With MS2, we obtain for zincblende gallium monoarsenide a bulk modulus of 70 GPa. In the lab, GaAs (F-43m) shows a bulk modulus of 75.5 GPa (zincblende, 300 K). With rev-vdW-DF2, we obtain for UO (space group Fm-3m) an energy of formation of -2.40 eV per atom. Calculations on BaCoF4 (space group Cmc2_1) with r2SCAN+U (remark: in its own antiferromagnetic order) yield a net moment of 0.00 μB per atom. Calculations on Ba2YInTe5 (space group Cmc2_1) with r2SCAN+rVV10 yield an energy of formation of -1.57 eV per atom.